Calculated properties

We ran r²SCAN on TiPdAu6 in C2/m and found that its E_f is -0.21 eV/atom.
We ran HSE06 on CdMgSeTe in Pmn21 and found that its E_f is -0.96 eV/atom.
When CdClI in P21/m is calculated with r²SCAN-L (remark: doubtful: it includes the strain energy of another functional's geometry), the E_f is -1.07 eV/atom.
When HgZn5S5Se in P3m1 is calculated with PET-OMAD-S (machine-learned potential), the E_f is -0.67 eV/atom.
We ran vdW-DF-C09 on Ag8Bi2Sb in C2/m (remark: doubtful: it includes the strain energy of another functional's geometry) and found that its E_f is 0.19 eV/atom.
When Sn3S5Se in P3m1 is calculated with TM (remark: doubtful: it includes the strain energy of another functional's geometry), the E_f is -0.28 eV/atom.
When K2SrMnV2O8 in P-3m1 is calculated with r²SCAN, the E_f is -2.66 eV/atom.
We ran PBEsol on Rb2TeCl4I2 in I4/m and found that its E_f is -1.21 eV/atom.